Calculated properties

At the harmonic transition-state theory on r2SCAN+rVV10//rev-vdW-DF2 level, the reaction Ru(Cp)* + O* → Ru(cyclo[CCHCHCHCH])* + OH* on Ru(10-11) (remark: the same calculation in rev-vdW-DF2 missed its lab check on barriers; an adsorbate's ring lies on the surface, and has nearly left its metal) shows a log10 of the backward rate constant in site⁻¹ s⁻¹ at 300 °C and unit coverages of 2.8.
At the harmonic transition-state theory on rev-vdW-DF2 level, the reaction Si2H6* → SiH3SiH2* + H* on Si-terminated PtSi(011) (axes b < a < c) precovered with 6.3 Cl per nm² (1.58 nm² cell) (remark: this method missed its lab check on clean surfaces' barriers; the surface itself rearranges) shows a log10 of the backward rate constant in site⁻¹ s⁻¹ at 300 °C and unit coverages of 10.0.
According to harmonic transition-state theory on r2SCAN+rVV10//rev-vdW-DF2, SiI3OC(CH3)(CHC(CH3)(O))(ads) → acac(ads) + SiI3(ads) on NiSi(010) with Ni/Si termination (axes b < a < c) (acac: acetylacetonate) (remark: the same calculation in rev-vdW-DF2 missed its lab check on barriers; an adsorbate has partly split; it probably has a faster way to split; only an estimate, as no saddle converged) has a log10 of the backward rate constant in site⁻¹ s⁻¹ at 300 °C and unit coverages of -5.8.
At the harmonic transition-state theory on r2SCAN+rVV10//rev-vdW-DF2 level, the surface reaction HfI4* + SiI3* → HfI3* + SiI4* on an Si-terminated (210) slab of HfSi (axes b < c < a) (remark: the same calculation in rev-vdW-DF2 missed its lab check on barriers; an adsorbate has partly split; a pose with a barely broken bond is lower; close to its periodic image, so may depend on the cell's size; the barrier may be too low, as DFT didn't follow the whole path; a much lower path may exist) shows a log10 of the backward rate constant in site⁻¹ s⁻¹ at 300 °C and unit coverages of 4.7.
According to harmonic transition-state theory on r2SCAN+rVV10//rev-vdW-DF2, the reaction of adsorbed NH3 with adsorbed F to give adsorbed NH2 and adsorbed HF on Rh(111) pre-covered with 11.9 F atoms per nm² (lateral cell area: 1.01 nm²) (remark: the same calculation in rev-vdW-DF2 missed its lab check on clean surfaces' barriers; an adsorbed state may be short-lived; the layer rearranges into a higher form than its reference, and a lower one may exist; the barrier may be too high, as the path starts above the reactants' lowest state; the saddle has no imaginary mode on a rigid slab; the slab's lower magnetic state isn't used) has a log10 of the backward rate constant in site⁻¹ s⁻¹ at 300 °C and unit coverages of -0.8.
At the harmonic transition-state theory on rev-vdW-DF2 level, hydrogen transfer to the surface (N(CH3)2* → CH3NCH2* + H*) on Si-terminated NbSi2(10-12) with an initial Si adatom density of 13.7 nm⁻² (lateral cell area: 1.53 nm²) (remark: this method missed its lab check on clean surfaces' barriers; the surface itself rearranges; the layer rearranges into a lower form than its reference; the layer has a lower arrangement that the search missed) shows a log10 of the backward rate constant in site⁻¹ s⁻¹ at 300 °C and unit coverages of 2.5.
At the harmonic transition-state theory on r2SCAN+rVV10//rev-vdW-DF2 level, N,N'-dimethylacetamidinate detachment from adsorbed Al(Me-amd)I2 on aluminum-terminated NiAl(100), leaving AlI2* and Me-amd* (Me-amd: N,N'-dimethylacetamidinate) (remark: the same calculation in rev-vdW-DF2 missed its lab check on barriers; an adsorbate has partly split; the surface itself rearranges; only an estimate, as no saddle converged; further bonds break past the saddle) shows a log10 of the backward rate constant in site⁻¹ s⁻¹ at 300 °C and unit coverages of 3.7.
At the harmonic transition-state theory on RPBE//rev-vdW-DF2 level, HCOOH* dissociation into CHOH* + O* on the Ir(211) surface at an acac coverage of 1.6 nm⁻² (1.82 nm² cell, acac: acetylacetonate) (remark: the layer has a lower arrangement that the search missed; counts from the reactant's rearranged layer; the top may be too high, as its layer is in a higher form than the reactant's; the search may have missed a lower arrangement of the layer) shows a log10 of the backward rate constant in site⁻¹ s⁻¹ at 300 °C and unit coverages of -0.3.
According to harmonic transition-state theory on rev-vdW-DF2, SiHCl3* → SiHCl2* + Cl* on a CoSi(100) slab (Co/Si-terminated) with a preadsorbed EtCp coverage of 1.9 nm⁻² (lateral cell area: 1.56 nm²) (remark: this method missed its lab check on clean surfaces' barriers; DFT didn't follow the whole path) has a log10 of the backward rate constant in site⁻¹ s⁻¹ at 300 °C and unit coverages of -0.2.
According to harmonic transition-state theory on r2SCAN+rVV10//rev-vdW-DF2, the reaction Ni(dmap)2* + O* → Ni(CH3N(CH3)CH2C(CH3)O)(dmap)* + OH* on Ni(111) (dmap: 1-dimethylamino-2-propoxide) (remark: the same calculation in rev-vdW-DF2 missed its lab check on barriers) has a log10 of the backward rate constant in site⁻¹ s⁻¹ at 300 °C and unit coverages of 1.0.
According to harmonic transition-state theory on optB88-vdW//rev-vdW-DF2, the Mo(C6H6)2* fragmentation step giving Mo(C6H6)* + C6H6* on an Mo(110) slab (remark: the same calculation in rev-vdW-DF2 missed its lab check on barriers; an adsorbate's ring lies on the surface, and has nearly left its metal; the path may rise further; only an estimate, as no saddle converged) has a log10 of the backward rate constant in site⁻¹ s⁻¹ at 300 °C and unit coverages of -17.1.
According to harmonic transition-state theory on RPBE//rev-vdW-DF2, iodine transfer from adsorbed SiI3 to the Si-terminated (10-11) surface of hexagonal MoSi2 to form adsorbed SiI2 (remark: the surface itself rearranges; further bonds break past the saddle) has a log10 of the backward rate constant in site⁻¹ s⁻¹ at 300 °C and unit coverages of 5.4.
At the harmonic transition-state theory on r2SCAN+rVV10//rev-vdW-DF2 level, SiH2Cl2* scission to SiHCl2* + H* on Si-terminated IrSi (011) (axis convention b < a < c) precovered by 19.1 Ir nm⁻² (lateral cell area: 1.57 nm²) (remark: the same calculation in rev-vdW-DF2 missed its lab check on clean surfaces' barriers; an adsorbed state may be short-lived; the saddle is mainly another motion than the bond's breaking) shows a log10 of the backward rate constant in site⁻¹ s⁻¹ at 300 °C and unit coverages of -6.9.
According to harmonic transition-state theory on optB88-vdW//rev-vdW-DF2, AlH(CH3)2* dissociation to Al(CH3)2* + H* on the (100) face of Al-terminated RuAl carrying 11.2 CO per nm² (lateral cell area: 1.07 nm²) (remark: the same calculation in rev-vdW-DF2 missed its lab check on clean surfaces' barriers; the layer rearranges into a higher form than its reference, and a lower one may exist; an adsorbed state may be short-lived; the surface itself rearranges) has a log10 of the backward rate constant in site⁻¹ s⁻¹ at 300 °C and unit coverages of 4.0.
According to harmonic transition-state theory on r2SCAN+rVV10//rev-vdW-DF2, the elementary step CH3C(CH2)CH3* → CH3C(CH2)CH2* + H* on the Al/Cu-terminated θ-CuAl2(101) surface (remark: the same calculation in rev-vdW-DF2 missed its lab check on barriers; the surface itself rearranges) has a log10 of the backward rate constant in site⁻¹ s⁻¹ at 300 °C and unit coverages of 7.4.
At the harmonic transition-state theory on RPBE//rev-vdW-DF2 level, the reaction SiCl3I* → SiCl2I* + Cl* on Co/Si-terminated CoSi2(110) (remark: a lower path, on which other bonds change too, may exist) shows a log10 of the backward rate constant in site⁻¹ s⁻¹ at 300 °C and unit coverages of -4.0 and a log₁₀ of the surface reaction probability per collision from the gas phase at 300 °C of -14.7.
At the harmonic transition-state theory on rev-vdW-DF2 level, dissociation of adsorbed SiBr3CH3 into SiBr2CH3* and Br* on Si-terminated Mo5Si3(110) (remark: this method missed its lab check on barriers; DFT didn't follow the whole path) shows a log10 of the backward rate constant in site⁻¹ s⁻¹ at 300 °C and unit coverages of -4.7 and a log₁₀ of the surface reaction probability per collision from the gas phase at 300 °C of -3.6.
According to harmonic transition-state theory on optB88-vdW//rev-vdW-DF2, the reaction SiH3CH3* → CH3* + SiH3* on Ru/Si-terminated CsCl-type RuSi(110) precovered with 2.1 tmm per nm² (0.97 nm² cell, tmm: trimethylenemethane) (remark: the same calculation in rev-vdW-DF2 missed its lab check on clean surfaces' barriers; the surface itself rearranges) has a log10 of the backward rate constant in site⁻¹ s⁻¹ at 300 °C and unit coverages of -3.5 and a log10 of the reactive sticking coefficient at 300 °C, neglecting site blocking by the layer of -10.6.
According to harmonic transition-state theory on RPBE//rev-vdW-DF2, SiCl3F* → SiCl2F* + Cl* on the Si/Ti-terminated C54-TiSi2(131) surface (lattice parameters a < b < c) has a log10 of the backward rate constant in site⁻¹ s⁻¹ at 300 °C and unit coverages of -9.2 and a log₁₀ of the surface reaction probability per collision from the gas phase at 300 °C of -8.3.